DFT results

With r²SCAN molecular dynamics, we obtain for one impact of a neutral 25 eV Ar atom on Si(100)-(2×1), with one H on each dimer atom, after adding 5.1 HF per nm² (target at 0 K, bombarded at normal incidence, line of incidence 1.55 Å from F (0.4 Å above the surface) and 1.44 Å from Si (0.5 Å deep), depth zero at the highest host atom, negative on the vacuum side) (remark: one trajectory, not a mean) a projectile kinetic energy at 32.3 fs of 15.73 eV, a projectile kinetic energy at 39.9 fs of 12.43 eV, a projectile kinetic energy at 93.1 fs of 4.75 eV, a projectile kinetic energy at 201.8 fs of 1.21 eV, a projectile kinetic energy at 327.3 fs of 2.04 eV and a projectile kinetic energy at 423.6 fs of 2.16 eV.
With r²SCAN molecular dynamics, we obtain for one impact of a neutral 15 eV Ar atom on MgO(100) surface without adsorbates (incident along the normal, aimed at a point 0.1 Å from the middle of the widest gap between the top atoms, on a line that passes 1.40 Å from O at the top and 1.45 Å from Mg at the top, slab at 0 K, at the moment of the greatest force on the projectile) (remark: the total energy wasn't well conserved; one trajectory, not a mean) an E_kin,proj of 4.79 eV.
With r²SCAN molecular dynamics, we obtain for one impact of a neutral 25 eV Ar atom on hydroxylated monoclinic HfO₂(1̄11) with 2.3 terminal OH and 2.3 bridging OH per nm² (incident along the normal, aimed at a point 0.1 Å from the highest Hf atom, on a line that passes 1.78 Å from O 0.7 Å below the top and 0.10 Å from Hf 1.7 Å below the top, slab at 0 K, depths below the host's highest atom, negative above it) (remark: the total energy wasn't well conserved; one trajectory, not a mean) a projectile kinetic energy at 39.7 fs of 9.55 eV, a projectile kinetic energy at 48.7 fs of 10.76 eV and a projectile kinetic energy at 57.7 fs of 10.88 eV.
With r²SCAN molecular dynamics, we obtain for one impact of a neutral 50 eV Ar atom on clean (110) surface of molybdenum (θi = 75° from the normal, impact parameters b1 = 1.79 Å and b2 = 1.24 Å (both top-layer Mo), Ts = 0 K, depth = 0 at the topmost host atom, negative above) (remark: one trajectory, not a mean) a projectile kinetic energy at 0.8 fs of 50.03 eV, a projectile kinetic energy at 5 fs of 50.02 eV, a projectile kinetic energy at 9.2 fs of 50.01 eV, a projectile kinetic energy at 13.4 fs of 50.00 eV, a projectile kinetic energy at 17.6 fs of 49.97 eV and a projectile kinetic energy at 21.7 fs of 49.97 eV.
Calculations on one impact of a neutral 50 eV Ar atom on α-cristobalite SiO₂(101) bearing 4.9 single silanols per nm² plus 2.5 added HF per nm² (0° incidence (along the normal), aimed 0.1 Å from the top Si atom, passing an F 0.4 Å above the top at 0.65 Å and an Si 1.1 Å below the top at 0.10 Å, slab temperature 0 K, depths from the uppermost host atom, positive into the slab) with r²SCAN molecular dynamics (remark: the total energy wasn't well conserved; one trajectory, not a mean) yield a projectile kinetic energy at 0.8 fs of 50.01 eV, a projectile kinetic energy at 5 fs of 49.85 eV, a projectile kinetic energy at 9.2 fs of 48.12 eV, a projectile kinetic energy at 13.4 fs of 37.80 eV, a projectile kinetic energy at 16.1 fs of 27.06 eV and a projectile kinetic energy at 19.2 fs of 19.82 eV.
Calculations on one impact of a neutral 5 eV O atom on β-phase Si₃N₄(0001), clean and reconstructed (incident along the normal, aimed at a point 0.1 Å from the highest Si atom, on a line that passes 0.10 Å from Si 0.6 Å below the top and 1.66 Å from N at the top, slab at 0 K, at the moment of the greatest force on the projectile) with r²SCAN molecular dynamics (remark: the total energy wasn't well conserved; one trajectory, not a mean) yield an E_kin,proj of 0.48 eV.
With r²SCAN molecular dynamics, we obtain for one impact of a neutral 15 eV Ar atom on restructured form of amorphous Al₂O₃ with F (target at 0 K, bombarded at normal incidence, line of incidence 1.32 Å from F (0.7 Å above the surface) and 1.45 Å from Al (0.5 Å deep), depth zero at the highest host atom, negative on the vacuum side) (remark: one trajectory, not a mean; a learned potential made the glass) a projectile kinetic energy at 1.3 fs of 15.02 eV, a projectile kinetic energy at 8.9 fs of 14.90 eV, a projectile kinetic energy at 16.7 fs of 13.94 eV, a projectile kinetic energy at 24.9 fs of 10.89 eV, a projectile kinetic energy at 34.3 fs of 9.04 eV and a projectile kinetic energy at 44.7 fs of 5.91 eV.
With r²SCAN molecular dynamics, we obtain for one impact of a neutral 25 eV Ar atom on GaN(0001) surface with Cl at three-quarter coverage with respect to the top Ga layer (target at 0 K, bombarded at normal incidence, line of incidence 1.42 Å from Cl (1.8 Å above the surface) and 0.16 Å from Ga (0.1 Å deep), depth zero at the highest host atom, negative on the vacuum side) (remark: one trajectory, not a mean) a projectile kinetic energy at 1.2 fs of 25.03 eV, a projectile kinetic energy at 7.1 fs of 24.96 eV, a projectile kinetic energy at 13 fs of 24.20 eV, a projectile kinetic energy at 19.2 fs of 20.93 eV, a projectile kinetic energy at 26.1 fs of 15.28 eV and a projectile kinetic energy at 34 fs of 12.52 eV.